Calculated properties

Task: estimate the DFT-r2SCAN result for La4Rh3 (space group I-43d).
Answer: real part ε_1 of the complex permittivity for 633 nm light 1.1 and imaginary permittivity ε″ at 633 nm 24

Task: estimate the DFT-r2SCAN result for TaNb2Ge (space group I-4).
Answer: real part ε_1 of the complex permittivity for 633 nm light 1.4 and imaginary permittivity ε″ at 633 nm 25

Q: What does DFT-r2SCAN give for CaAu2Bi (space group Amm2)?
A: The real part ε_1 of the complex permittivity for 633 nm light is -8.8 and the imaginary permittivity ε″ at 633 nm is 26.

Task: estimate the DFT-r2SCAN result for Ba2Ir3PdSb4 (space group P-4m2).
Answer: real part ε_1 of the complex permittivity for 633 nm light -2.4 and imaginary permittivity ε″ at 633 nm 8.5

Q: What does DFT-r2SCAN give for Mg12Ga6Al (space group R-3)?
A: The real part ε_1 of the complex permittivity for 633 nm light is -37 and the imaginary permittivity ε″ at 633 nm is 23.

Task: estimate the DFT-r2SCAN result for Ca2HfRh4As3 (space group P-4m2).
Answer: real part ε_1 of the complex permittivity for 633 nm light 4.9 and imaginary permittivity ε″ at 633 nm 16

Q: What does DFT-r2SCAN give for Ta4W3Pd (space group Pmmm)?
A: The real part ε_1 of the complex permittivity for 633 nm light is -5.4 and the imaginary permittivity ε″ at 633 nm is 30.

Q: What does DFT-r2SCAN give for ScMg8Au6 (space group R-3)?
A: The real part ε_1 of the complex permittivity for 633 nm light is -2.5 and the imaginary permittivity ε″ at 633 nm is 20.

Q: What does DFT-r2SCAN give for Ba3CaTe2O9 (space group P-3m1)?
A: The real part ε_1 of the complex permittivity for 633 nm light is 1.5 and the imaginary permittivity ε″ at 633 nm is 1.4.

Q: What does DFT-r2SCAN give for Pd7ZnSb2Te2 (space group I4/mmm)?
A: The real part ε_1 of the complex permittivity for 633 nm light is -13 and the imaginary permittivity ε″ at 633 nm is 17.

Q: What does DFT-r2SCAN give for LaCoNiAs2 (space group P4/nmm)?
A: The real part ε_1 of the complex permittivity for 633 nm light is 4.9 and the imaginary permittivity ε″ at 633 nm is 14.

Q: What does DFT-r2SCAN give for Pd2Zn (space group P2/m)?
A: The real part ε_1 of the complex permittivity for 633 nm light is -9.7 and the imaginary permittivity ε″ at 633 nm is 19.

Q: What does DFT-r2SCAN give for LaPd2Pt (space group P4/mmm)?
A: The real part ε_1 of the complex permittivity for 633 nm light is 17 and the imaginary permittivity ε″ at 633 nm is 24.

Task: estimate the DFT-r2SCAN result for Sr2Pt (space group Fm-3m).
Answer: real part ε_1 of the complex permittivity for 633 nm light -11 and imaginary permittivity ε″ at 633 nm 14

Task: estimate the DFT-r2SCAN result for Zr2PtAu (space group P21/m).
Answer: real part ε_1 of the complex permittivity for 633 nm light -0.65 and imaginary permittivity ε″ at 633 nm 18

Q: What does DFT-r2SCAN give for TaZnGa2 (space group P4/mmm)?
A: The real part ε_1 of the complex permittivity for 633 nm light is -4.6 and the imaginary permittivity ε″ at 633 nm is 13.

Task: estimate the DFT-r2SCAN result for Mg2Ni5Si4 (space group Fmmm).
Answer: real part ε_1 of the complex permittivity for 633 nm light -2.4 and imaginary permittivity ε″ at 633 nm 15

Q: What does DFT-r2SCAN give for MnFeAl2 (space group Cmmm)?
A: The real part ε_1 of the complex permittivity for 633 nm light is 5.0 and the imaginary permittivity ε″ at 633 nm is 21.

Task: estimate the DFT-r2SCAN result for Ca2NiRh4B4 (space group Fmmm).
Answer: real part ε_1 of the complex permittivity for 633 nm light -2.3 and imaginary permittivity ε″ at 633 nm 22

Q: What does DFT-r2SCAN give for CaAg4Zn2 (space group I4/mmm)?
A: The real part ε_1 of the complex permittivity for 633 nm light is -17 and the imaginary permittivity ε″ at 633 nm is 11.

Q: What does r2SCAN+rVV10 give for Ta2NiTeSe4 (space group Cmcm)?
A: The real part ε_1 of the complex permittivity for 633 nm light is 4.3 and the imaginary permittivity ε″ at 633 nm is 8.6.

Task: estimate the DFT-r2SCAN result for Y3PtO (space group Cmcm).
Answer: real part ε_1 of the complex permittivity for 633 nm light -1.6 and imaginary permittivity ε″ at 633 nm 13

Q: What does DFT-r2SCAN give for ZrPd3In2 (space group P-3m1)?
A: The real part ε_1 of the complex permittivity for 633 nm light is -0.34 and the imaginary permittivity ε″ at 633 nm is 14.

Task: estimate the DFT-r2SCAN result for Ho3Cu4Sn4 (space group C2/m).
Answer: real part ε_1 of the complex permittivity for 633 nm light 6.4 and imaginary permittivity ε″ at 633 nm 18